First-principles data

1. Ga2Te5 (digallium pentatelluride) in I4/m: rev-vdW-DF2 average electron effective mass 0.17 m_e
2. Ca2ZrTiO6 in P4/mmm: GGA-PBE (remark: doubtful) average electron effective mass 0.69 m_e
3. InAlO3 in R32, +2.25% uniaxial strain along [0001]: optB88-vdW average electron effective mass 0.25 m_e
4. Si3GeN4SeO in P1, -0.75% biaxial strain in the (100) plane: GGA-PBE average electron effective mass 0.70 m_e
5. AsNbO4 in Pnna: r²SCAN average electron effective mass 1.08 m_e
6. SnCl4 in P2/c: optB88-vdW average electron effective mass 0.67 m_e
7. Tl2Al2SSe3 in P3m1: PBEsol+D3 average electron effective mass 0.09 m_e
8. In3Al2P5 in I-4m2, biaxially strained by +2% in the (001) plane, cell otherwise fixed: r²SCAN+D4 average electron effective mass 0.15 m_e